First-principles data

compound & symmetry & system & functional & remark & mean outward shift of the defect site's first shell of neighbours [Å] & largest shift of a host atom [Å] \\
\hline
Co₂Ir & P3̄m1 & neutral Co_Ir center, 27-atom cell & DFT (PBEsol) & not the ground state & -0.029 & 0.036 \\
Cu₂ThSi₂ & I4/mmm & neutral Cu_Si center, 25-atom cell & r2SCAN meta-GGA & - & 0.033 & 0.068 \\
LaTi3Si4 & Pm & neutral Si vacancy (site 2 of 4), 32-atom cell & DFT-LDA & - & -0.056 & 0.621 \\
GaIn₃Se₃S & P3m1 & neutral Se_S center, 32-atom cell & PBE+D3(BJ) & - & 0.031 & 0.040 \\
PbCdSeTe & R3m & neutral Te-on-Se antisite, 28-atom cell & r2SCAN meta-GGA & - & 0.102 & 0.112 \\
Zn₃BeS₃Se & R3m & neutral Vac_Se center, 32-atom cell & DFT (PBEsol) & - & -0.260 & 0.505 \\
Sn₂CdMgO₆ & R3 & neutral Cd_Sn center (site 2 of 2), 40-atom cell & DFT (PBEsol) & - & 0.111 & 0.132 \\
Ge₃Si₃N₈ & P6̄ & neutral Vac_Ge center, 28-atom cell & r2SCAN meta-GGA & - & 0.059 & 0.224 \\